First-principles data

When Ag2S in Cmcm, No. 63 is calculated with r2SCAN, the bulk modulus B is 36 GPa. When the (0 0 1) facet of Na4CdOF4 in I4/mmm, No. 139 is calculated with r2SCAN, the IP is 3.8 eV.